Simulation summary

Crystal	Space group	Method	Result
Y2Ni4CuGa3	P-4m2, no. 115	r²SCAN	imaginary part of the interband dielectric function at 0.5 eV 91; imaginary part of the interband dielectric function at 0.75 eV 59; imaginary part of the interband dielectric function at 1 eV 37; imaginary part of the interband dielectric function at 1.25 eV 25; imaginary part of the interband dielectric function at 1.5 eV 18; imaginary part of the interband dielectric function at 2 eV 16
TiNbMoCo	F-43m, no. 216	r²SCAN	imaginary part of the interband dielectric function at 3 eV 27; imaginary part of the interband dielectric function at 5 eV 13
Sc2AgAu	Fm-3m, no. 225	r²SCAN	imaginary part of the interband dielectric function at 3 eV 8.1; imaginary part of the interband dielectric function at 5 eV 6.4
La2Pd4InAl	P-3m1	r²SCAN	imaginary part of the interband dielectric function at 0.5 eV 75; imaginary part of the interband dielectric function at 0.75 eV 39; imaginary part of the interband dielectric function at 1 eV 21; imaginary part of the interband dielectric function at 1.25 eV 13; imaginary part of the interband dielectric function at 1.5 eV 11; imaginary part of the interband dielectric function at 2 eV 8.1
NbNi4Ag	F-43m, no. 216	r²SCAN	imaginary part of the interband dielectric function at 3 eV 20; imaginary part of the interband dielectric function at 5 eV 6.7
HfAgGe	I4/mmm, no. 139	r²SCAN	imaginary part of the interband dielectric function at 3 eV 13; imaginary part of the interband dielectric function at 5 eV 10
Sc4PdAu3	Pmmm	r²SCAN	imaginary part of the interband dielectric function at 3 eV 6.6; imaginary part of the interband dielectric function at 5 eV 8.8
ThGe2	Cmcm, no. 63	r²SCAN	imaginary part of the interband dielectric function at 3 eV 15; imaginary part of the interband dielectric function at 5 eV 10
SmNi2P2	I4/mmm, no. 139	r²SCAN	imaginary part of the interband dielectric function at 3 eV 11; imaginary part of the interband dielectric function at 5 eV 7.8
NbNiCuAl	F-43m	r²SCAN	imaginary part of the interband dielectric function at 0.5 eV 6.2; imaginary part of the interband dielectric function at 0.75 eV 17; imaginary part of the interband dielectric function at 1 eV 32; imaginary part of the interband dielectric function at 1.25 eV 29; imaginary part of the interband dielectric function at 1.5 eV 19; imaginary part of the interband dielectric function at 2 eV 20
Ni4Pt5	I4/mmm, no. 139	r²SCAN	imaginary part of the interband dielectric function at 3 eV 12; imaginary part of the interband dielectric function at 5 eV 5.3
NdRhGe	Pnma	r²SCAN	imaginary part of the interband dielectric function at 0.5 eV 43; imaginary part of the interband dielectric function at 0.75 eV 41; imaginary part of the interband dielectric function at 1 eV 37; imaginary part of the interband dielectric function at 1.25 eV 23; imaginary part of the interband dielectric function at 1.5 eV 18; imaginary part of the interband dielectric function at 2 eV 17
Zr2CuAs	P2_1/m, no. 11	r²SCAN	imaginary part of the interband dielectric function at 3 eV 14; imaginary part of the interband dielectric function at 5 eV 10
V5TcSi2	P-4m2, no. 115	r²SCAN	imaginary part of the interband dielectric function at 3 eV 25; imaginary part of the interband dielectric function at 5 eV 9.3
Y3RhPt2AlSn2	Amm2, no. 38	r²SCAN	imaginary part of the interband dielectric function at 3 eV 17; imaginary part of the interband dielectric function at 5 eV 8.6
LaYPdCu	Amm2, no. 38	r²SCAN	imaginary part of the interband dielectric function at 0.5 eV 73; imaginary part of the interband dielectric function at 0.75 eV 57; imaginary part of the interband dielectric function at 1 eV 33; imaginary part of the interband dielectric function at 1.25 eV 22; imaginary part of the interband dielectric function at 1.5 eV 16; imaginary part of the interband dielectric function at 2 eV 14